crystal & space group & system & functional & remark & result \\
\hline
Ba4SnP & P4/mmm & neutral P-on-Sn antisite, 24-atom cell & HSE06 hybrid DFT & - & density of states within about 0.4 eV of the Fermi level 0.466 states/eV per atom \\
BiBrS & P21/m & ultrathin sheet, 1 layer & DFT-LDA & - & ionization potential 6.96 eV \\
CdCl6Sn & R-3 & - & GGA-PBEsol & - & electron effective mass 0.45 m_e \\
AsBi5Po6Se3 & Cm & - & SCAN+rVV10 & doubtful: it includes the strain energy of another functional's geometry & energy of mixing from Po2As2Se and Po2Bi2Se in the R-3m structure 12.78 meV/atom \\
Co3PtNi3 & P63/m & - & EAM (force field) & - & lowest optical phonon at the zone centre (negative if imaginary) 90.57 cm⁻¹ \\
Ag8Al3Ga3 & Pm & - & BLYP & - & density of states within about 0.4 eV of the Fermi level 0.292 states/eV per atom \\
Bi2Se3O10 & C2/c & Zn substituting for Se (4-fold site), 1 in 6 & GGA-PBEsol & - & lattice constant a 14.32 Å; lattice constant b 8.096 Å; lattice constant c 7.673 Å; mean distance from the doped site to its 4 nearest neighbours 1.939 Å; change in volume per atom -3.211 % \\
(010)-oriented AsBaSb surface & P21/m & 4.3 Å film & r²SCAN+SOC & - & density of states within about 0.2 eV of the Fermi level 1.093 states/eV per atom \\